Simulation summary

crystal	space group	system	theory	remark	calculated bandgap energy [eV]
Pr2Fe2O3Se2	No. 139	(001)-plane biaxial strain: +1.5%	hybrid DFT (HSE06)	doubtful	1.11
Mg4HgSe5	No. 166	-	B3PW91	-	1.37
InGa3SbAs3	No. 156	-	WC	-	0.00
BeZnTe2	Pna21	-	hybrid DFT (HSE06)	-	2.75